DFT results

Formula; Case; Theory; Remark; Base-10 logarithm of the rate constant in s⁻¹ at 200 °C; Base-10 logarithm of the rate constant in s⁻¹ at 300 °C; Base-10 logarithm of the rate constant in s⁻¹ at 400 °C
carbon in-diffusion at the Si/Ti-terminated C54-TiSi2(131) surface; axes a < b < c, 1.4 C atoms/nm², from its most stable site up to 2.15 Å deep to that 2.15 to 4.3 Å deep; r2SCAN+rVV10 + harmonic transition-state theory on rescaled rev-vdW-DF2 geometries and vibrations; "not checked against measurements; a host atom moved far off its site"; -2.5; 0.2; 2.1